{"formula": "ordered In₀.₂₅Al₀.₇₅P", "sg": "P4̄3m", "case": "Pb(In) defect, ordered alloy, chemical potentials referenced to the elemental phases", "xc": "r2SCAN with HSE06 band edges", "remark": "not checked against measurements", "formation energy for E_F in the middle of the band gap [eV]": 1.44, "most stable charge state with the Fermi level at midgap [e]": 1}
{"formula": "ordered In₀.₁₂₅Al₀.₈₇₅N", "sg": "Cm", "case": "Sr(In) defect, ordered alloy, chemical potentials referenced to the elemental phases", "xc": "rev-vdW-DF2 with HSE06 band edges", "remark": "not checked against measurements", "formation energy for E_F in the middle of the band gap [eV]": 1.66, "most stable charge state with the Fermi level at midgap [e]": -1}
{"formula": "ordered Mg₀.₁₂₅Zn₀.₈₇₅Se", "sg": "F4̄3m", "case": "Ru(Mg) defect, ordered alloy, chemical potentials referenced to the elemental phases", "xc": "HSE06", "remark": "a hybrid suits this metal reservoir poorly; not checked against measurements", "formation energy for E_F in the middle of the band gap [eV]": 3.81, "most stable charge state with the Fermi level at midgap [e]": 0.00, "formation energy at the VBM for charge state +2 [eV]": 2.40, "formation energy at the VBM for charge state +1 [eV]": 2.86, "formation energy at the VBM for charge state 0 [eV]": 3.81, "formation energy at the VBM for charge state -1 [eV]": 5.75}
{"formula": "wurtzite indium(III) nitride", "sg": "P6₃mc", "case": "Ptᵢ defect, chemical potentials referenced to the elemental phases", "xc": "r2SCAN with HSE06 band edges", "remark": "an unsure finite-size correction; a lower state may be missing; not checked against measurements", "formation energy for E_F in the middle of the band gap [eV]": 3.10, "most stable charge state with the Fermi level at midgap [e]": 2}
{"formula": "tellurobismuthite (bismuth(III) telluride)", "case": "Ta(Bi) defect, chemical potentials referenced to the elemental phases", "xc": "HSE06", "remark": "a hybrid suits this metal reservoir poorly; not checked against measurements", "formation energy for E_F in the middle of the band gap [eV]": 0.29, "most stable charge state with the Fermi level at midgap [e]": 2, "formation energy at the VBM for charge state +2 [eV]": -0.58, "formation energy at the VBM for charge state +1 [eV]": -0.03, "formation energy at the VBM for charge state 0 [eV]": 0.71}
{"formula": "Zn4SeS3", "sg": "P-43m", "case": "C on Se's site, an ordered alloy, with the pure elements as reservoirs", "xc": "r2SCAN with HSE06 band edges", "remark": "not checked against measurements", "formation energy for E_F in the middle of the band gap [eV]": 5.41, "most stable charge state with the Fermi level at midgap [e]": -1}
{"formula": "stibnite antimony(III) sulfide", "sg": "Pnma", "case": "Zr(Sb) defect, Wyckoff 4c, CN = 5 (S), d_avg = 2.70 Å, μ_i = μ_i(elemental phase)", "xc": "r2SCAN+rVV10 with HSE06 band edges", "remark": "a lower state may be missing; not checked against measurements", "formation energy for E_F in the middle of the band gap [eV]": -3.82, "most stable charge state with the Fermi level at midgap [e]": 1}
{"formula": "ordered Mg₀.₅Zn₀.₅Se", "sg": "P4̄m2", "case": "Crᵢ defect, ordered alloy, chemical potentials referenced to the elemental phases", "xc": "rev-vdW-DF2 with HSE06 band edges", "remark": "a lower state may be missing; not checked against measurements", "formation energy for E_F in the middle of the band gap [eV]": 2.02, "most stable charge state with the Fermi level at midgap [e]": 1}
{"formula": "3R-MoS2", "sg": "R3m", "case": "Pb on Mo's site, with the pure elements as reservoirs", "xc": "r2SCAN+rVV10 with HSE06 band edges", "remark": "not checked against measurements", "formation energy for E_F in the middle of the band gap [eV]": 6.55, "most stable charge state with the Fermi level at midgap [e]": -1}
{"formula": "cubic cadmium telluride", "case": "K(Cd) defect, chemical potentials referenced to the elemental phases", "xc": "HSE06", "remark": "a lower state may be missing; not checked against measurements", "formation energy for E_F in the middle of the band gap [eV]": 0.77, "most stable charge state with the Fermi level at midgap [e]": -1, "formation energy at the VBM for charge state +1 [eV]": 0.63, "formation energy at the VBM for charge state -1 [eV]": 1.55}
{"formula": "sphalerite (zinc(II) sulfide)", "case": "Clᵢ defect, chemical potentials referenced to the elemental phases", "xc": "rev-vdW-DF2 with HSE06 band edges", "remark": "a lower state may be missing; not checked against measurements", "formation energy for E_F in the middle of the band gap [eV]": 2.31, "most stable charge state with the Fermi level at midgap [e]": 1}
{"formula": "luzonite Ga3AlAs4", "sg": "P-43m", "case": "vanadium (V, which isn't a vacancy) on Ga's site, an ordered alloy, with the pure elements as reservoirs", "xc": "r2SCAN with HSE06 band edges", "remark": "not checked against measurements", "formation energy for E_F in the middle of the band gap [eV]": 0.77, "most stable charge state with the Fermi level at midgap [e]": 0.00}
{"formula": "ordered GeSe₀.₂₅S₀.₇₅", "sg": "P1̄", "case": "O(S) defect, ordered alloy, Wyckoff position 2i, CN = 3 (Ge), d_avg = 2.43 Å, Δμ = 0 relative to the pure elements", "xc": "r2SCAN+rVV10 with HSE06 band edges", "remark": "not checked against measurements", "formation energy for E_F in the middle of the band gap [eV]": -1.24, "most stable charge state with the Fermi level at midgap [e]": 0.00}
{"formula": "ordered Ga₀.₁₂₅Al₀.₈₇₅N", "sg": "Cm", "case": "Ag(Al) defect, ordered-alloy cell, site 2a, N coordination number 4, mean distance to these N atoms 1.90 Å, with elemental reference states as the atomic chemical potentials", "xc": "HSE06", "remark": "not checked against measurements", "formation energy for E_F in the middle of the band gap [eV]": 7.37, "most stable charge state with the Fermi level at midgap [e]": -2, "formation energy at the VBM for charge state +1 [eV]": 7.70, "formation energy at the VBM for charge state 0 [eV]": 8.57, "formation energy at the VBM for charge state -1 [eV]": 10.20, "formation energy at the VBM for charge state -2 [eV]": 12.60}
{"formula": "rutile titania", "sg": "P4₂/mnm", "case": "Co(Ti) defect, chemical potentials referenced to the elemental phases", "xc": "r2SCAN with HSE06 band edges", "remark": "not checked against measurements", "formation energy for E_F in the middle of the band gap [eV]": 6.73, "most stable charge state with the Fermi level at midgap [e]": -1}
{"formula": "ferroelectric LiNbO3", "sg": "R3c", "case": "Pd on Nb's site, with the pure elements as reservoirs", "xc": "rev-vdW-DF2 with HSE06 band edges", "remark": "not checked against measurements", "formation energy for E_F in the middle of the band gap [eV]": 9.21, "most stable charge state with the Fermi level at midgap [e]": -1}
{"formula": "rock-salt lead(II) selenide", "case": "Taᵢ defect, chemical potentials referenced to the elemental phases", "xc": "rev-vdW-DF2 with HSE06 band edges", "remark": "a lower state may be missing; an unsure finite-size correction; not checked against measurements", "formation energy for E_F in the middle of the band gap [eV]": 1.83, "most stable charge state with the Fermi level at midgap [e]": 5}
{"formula": "cadmoselite (cadmium selenide)", "case": "Au(Cd) defect, chemical potentials referenced to the elemental phases", "xc": "HSE06", "remark": "not checked against measurements", "formation energy for E_F in the middle of the band gap [eV]": 2.46, "most stable charge state with the Fermi level at midgap [e]": -1, "formation energy at the VBM for charge state 0 [eV]": 2.56, "formation energy at the VBM for charge state -1 [eV]": 3.25}
{"formula": "magnesium aluminum oxide spinel", "sg": "Fd3̄m", "case": "Kᵢ defect, chemical potentials referenced to the elemental phases", "xc": "rev-vdW-DF2 with HSE06 band edges", "remark": "a lower state may be missing; not checked against measurements", "formation energy for E_F in the middle of the band gap [eV]": 5.63, "most stable charge state with the Fermi level at midgap [e]": 1}
{"formula": "Ga3AlP4", "sg": "P-43m", "case": "Br on P's site, an ordered alloy, with the pure elements as reservoirs", "xc": "HSE06", "remark": "not checked against measurements", "formation energy for E_F in the middle of the band gap [eV]": 1.57, "most stable charge state with the Fermi level at midgap [e]": 2, "formation energy at the VBM for charge state +2 [eV]": -0.71, "formation energy at the VBM for charge state +1 [eV]": 0.97, "formation energy at the VBM for charge state 0 [eV]": 2.89}
{"formula": "ordered Hf₀.₅Zr₀.₅O₂", "sg": "Cmmm", "case": "Ca(Hf) defect, chemical potentials referenced to the elemental phases", "xc": "r2SCAN with HSE06 band edges", "remark": "not checked against measurements", "formation energy for E_F in the middle of the band gap [eV]": 3.38, "most stable charge state with the Fermi level at midgap [e]": -2}
{"formula": "ordered GeSe₀.₇₅S₀.₂₅", "sg": "P1̄", "case": "Pᵢ defect, ordered alloy, chemical potentials referenced to the elemental phases", "xc": "r2SCAN+rVV10 with HSE06 band edges", "remark": "a lower state may be missing; not checked against measurements", "formation energy for E_F in the middle of the band gap [eV]": 1.02, "most stable charge state with the Fermi level at midgap [e]": -1}
{"formula": "GaAl3P4", "sg": "P-43m", "case": "Ni on Al's site, an ordered alloy, with the pure elements as reservoirs", "xc": "r2SCAN with HSE06 band edges", "remark": "not checked against measurements", "formation energy for E_F in the middle of the band gap [eV]": 2.33, "most stable charge state with the Fermi level at midgap [e]": -1}
{"formula": "wurtzite beryllia", "sg": "P6₃mc", "case": "Bi(Be) defect, chemical potentials referenced to the elemental phases", "xc": "r2SCAN with HSE06 band edges", "remark": "not converged with the cell's size; not checked against measurements", "formation energy for E_F in the middle of the band gap [eV]": 11.39, "most stable charge state with the Fermi level at midgap [e]": 1}
{"formula": "cubic aluminium phosphide", "case": "Agᵢ defect, chemical potentials referenced to the elemental phases", "xc": "rev-vdW-DF2 with HSE06 band edges", "remark": "a lower state may be missing; not checked against measurements", "formation energy for E_F in the middle of the band gap [eV]": 1.96, "most stable charge state with the Fermi level at midgap [e]": 1}
{"formula": "cubic La2O3", "sg": "Ia-3", "case": "Nb on La's site, on the 24d site with 6 O neighbours at a mean 2.45 Å, with the pure elements as reservoirs", "xc": "r2SCAN with HSE06 band edges", "remark": "not checked against measurements", "formation energy for E_F in the middle of the band gap [eV]": 1.07, "most stable charge state with the Fermi level at midgap [e]": 2}
{"formula": "ordered Mg₀.₅Zn₀.₅O", "sg": "Pmc2₁", "case": "Nᵢ defect, ordered alloy, chemical potentials referenced to the elemental phases", "xc": "HSE06", "remark": "a lower state may be missing; not checked against measurements", "formation energy for E_F in the middle of the band gap [eV]": 3.96, "most stable charge state with the Fermi level at midgap [e]": 1, "formation energy at the VBM for charge state +3 [eV]": 0.48, "formation energy at the VBM for charge state +1 [eV]": 2.03, "formation energy at the VBM for charge state 0 [eV]": 4.42, "formation energy at the VBM for charge state -1 [eV]": 8.01}
{"formula": "sellaite (magnesium fluoride)", "case": "Br(F) defect, chemical potentials referenced to the elemental phases", "xc": "r2SCAN with HSE06 band edges", "remark": "not checked against measurements", "formation energy for E_F in the middle of the band gap [eV]": 5.57, "most stable charge state with the Fermi level at midgap [e]": 0.00}
{"formula": "Ga7AlAs8", "sg": "F-43m", "case": "Sn on Al's site, an ordered alloy, with the pure elements as reservoirs", "xc": "rev-vdW-DF2 with HSE06 band edges", "remark": "not checked against measurements", "formation energy for E_F in the middle of the band gap [eV]": 1.29, "most stable charge state with the Fermi level at midgap [e]": 1}
{"formula": "ordered Ga₀.₅Al₀.₅Sb", "sg": "P4̄m2", "case": "Na(Al) defect, ordered alloy, chemical potentials referenced to the elemental phases", "xc": "HSE06", "remark": "not checked against measurements", "formation energy for E_F in the middle of the band gap [eV]": 1.96, "most stable charge state with the Fermi level at midgap [e]": -2, "formation energy at the VBM for charge state 0 [eV]": 2.37, "formation energy at the VBM for charge state -1 [eV]": 2.52, "formation energy at the VBM for charge state -2 [eV]": 3.05}
{"formula": "zircon-type ZrSiO₄", "case": "Tiᵢ defect, chemical potentials referenced to the elemental phases", "xc": "HSE06", "remark": "a lower state may be missing; a hybrid suits this metal reservoir poorly; not checked against measurements", "formation energy for E_F in the middle of the band gap [eV]": 0.55, "most stable charge state with the Fermi level at midgap [e]": 3, "formation energy at the VBM for charge state +4 [eV]": -11.17, "formation energy at the VBM for charge state +3 [eV]": -9.14, "formation energy at the VBM for charge state +2 [eV]": -5.78, "formation energy at the VBM for charge state +1 [eV]": -1.21}
{"formula": "2H-MoTe2", "sg": "P63/mmc", "case": "Sc on Mo's site, with the pure elements as reservoirs", "xc": "rev-vdW-DF2 with HSE06 band edges", "remark": "not checked against measurements", "formation energy for E_F in the middle of the band gap [eV]": -0.80, "most stable charge state with the Fermi level at midgap [e]": -1}